Computed values

Rh_2 cluster on Mo(110) with a 1/2 ML (2×1) O overlayer in threefold hollows, lowest form found, including any reaction with the surface by DFT-PBEsol (remark: the same calculation in r2SCAN+rVV10 missed its lab check; may include a change of the surface itself; it reacts with the surface, and a lower structure may well be missing) → average adatom–adatom binding energy per atom of the cluster, isolated-adatom reference (positive = attractive) 0.01 eV, E$_{f}$/atom, referenced to the bulk metal 0.78 eV
Ta_2 cluster on the clean RuAl(110) surface, lowest form found, unreacted with the surface by RPBE (remark: the same calculation in r2SCAN+rVV10 missed its lab check) → average adatom–adatom binding energy per atom of the cluster, isolated-adatom reference (positive = attractive) -0.29 eV, energy to remove one atom from the cluster as an isolated adatom -0.59 eV, E$_{f}$/atom, referenced to the bulk metal 1.05 eV, cohesive energy per atom of the adsorbed cluster, including its bonding to the surface, vs. free atoms (positive = bound) 6.42 eV
3-atom titanium cluster on the (111) surface of silver, lowest form found, unreacted with the surface by RPBE (remark: the same calculation in r2SCAN+rVV10 missed its lab check) → average adatom–adatom binding energy per atom of the cluster, isolated-adatom reference (positive = attractive) 1.01 eV, energy to remove one atom from the cluster as an isolated adatom 1.80 eV, E$_{f}$/atom, referenced to the bulk metal 1.65 eV, cohesive energy per atom of the adsorbed cluster, including its bonding to the surface, vs. free atoms (positive = bound) 3.16 eV
Sb_5 adsorbed on pristine CoSi$_{2}$(111) with an outermost Si-Co-Si trilayer, lowest form found, unreacted with the surface by r²SCAN+rVV10 (remark: this method missed its lab check) → average adatom–adatom binding energy per atom of the cluster, isolated-adatom reference (positive = attractive) -0.40 eV, energy to remove one atom from the cluster as an isolated adatom -0.99 eV, cohesive energy per atom of the adsorbed cluster, including its bonding to the surface, vs. free atoms (positive = bound) 3.61 eV, ΔE of fission into supported clusters of size 3 and 2 -0.95 eV
4-atom magnesium cluster on the (111) surface of iridium, lowest form found, unreacted with the surface by r²SCAN+rVV10 (remark: this method missed its lab check) → average adatom–adatom binding energy per atom of the cluster, isolated-adatom reference (positive = attractive) -0.13 eV, energy to remove one atom from the cluster as an isolated adatom -0.28 eV, E$_{f}$/atom, referenced to the bulk metal -1.05 eV, cohesive energy per atom of the adsorbed cluster, including its bonding to the surface, vs. free atoms (positive = bound) 2.86 eV, ΔE of fission into supported clusters of size 2 and 2 -0.14 eV
In_2/c-TaN(100) (clean surface, distorted cubic substrate), lowest form found, unreacted with the surface by r²SCAN+rVV10 (remark: this method missed its lab check; the slab's magnetism may be an artefact; a soft, vacancy-free slab, unlike the real crystal) → average adatom–adatom binding energy per atom of the cluster, isolated-adatom reference (positive = attractive) 0.14 eV, energy to remove one atom from the cluster as an isolated adatom 0.27 eV, cohesive energy per atom of the adsorbed cluster, including its bonding to the surface, vs. free atoms (positive = bound) 2.60 eV
monolayer WS$_{2}$ with an adsorbed Nb_4 cluster, lowest form found, unreacted with the surface by r²SCAN+rVV10 (remark: this method missed its lab check; the intact adatom is only metastable) → average adatom–adatom binding energy per atom of the cluster, isolated-adatom reference (positive = attractive) 1.97 eV, energy to remove one atom from the cluster as an isolated adatom 2.77 eV
a 6-atom Ni cluster on α-cristobalite SiO2(101) with 2.4 OSiMe3 and 2.4 OH per nm², lowest form found, unreacted with the surface by rev-vdW-DF2 (remark: the same calculation in r2SCAN+rVV10 missed its lab check; may include a change of the surface itself; an atom lies within the surface; includes the cost of raising sunken adatoms to the surface; rests on an intact structure that is metastable against reacting with the surface) → average adatom–adatom binding energy per atom of the cluster, isolated-adatom reference (positive = attractive) 1.05 eV, energy to remove one atom from the cluster as an isolated adatom 1.54 eV
a 5-atom Au cluster on monolayer 1T-SnS2, lowest form found, unreacted with the surface by DFT-PBEsol (remark: the same calculation in r2SCAN+rVV10 missed its lab check; rests on an intact structure that is metastable against reacting with the surface) → average adatom–adatom binding energy per atom of the cluster, isolated-adatom reference (positive = attractive) 0.72 eV, energy to remove one atom from the cluster as an isolated adatom 1.38 eV
Nb_4 on Si(111) terminated with 1 ML CH$_{3}$, counted as one CH$_{3}$ per top Si atom, lowest form found, unreacted with the surface by r²SCAN+rVV10 (remark: this method missed its lab check; an atom lies within the surface; includes the cost of raising sunken adatoms to the surface; rests on an intact structure that is metastable against reacting with the surface) → average adatom–adatom binding energy per atom of the cluster, isolated-adatom reference (positive = attractive) 0.44 eV, energy to remove one atom from the cluster as an isolated adatom 1.86 eV
6-atom Mg nanocluster on adsorbate-free beta-Si$_{3}$N$_{4}$(0001), lowest form found, unreacted with the surface by rev-vdW-DF2 (remark: the same calculation in r2SCAN+rVV10 missed its lab check; the intact adatom is only metastable; the surface is metastable, as it has a lower form; the flat form isn't level) → average adatom–adatom binding energy per atom of the cluster, isolated-adatom reference (positive = attractive) -0.16 eV
supported Mg_2 cluster on 1L PtSe$_{2}$ (1T polytype), lowest form found, unreacted with the surface by rev-vdW-DF2 (remark: the same calculation in r2SCAN+rVV10 missed its lab check) → average adatom–adatom binding energy per atom of the cluster, isolated-adatom reference (positive = attractive) -0.02 eV, energy to remove one atom from the cluster as an isolated adatom -0.04 eV, E$_{f}$/atom, referenced to the bulk metal 0.59 eV, cohesive energy per atom of the adsorbed cluster, including its bonding to the surface, vs. free atoms (positive = bound) 0.79 eV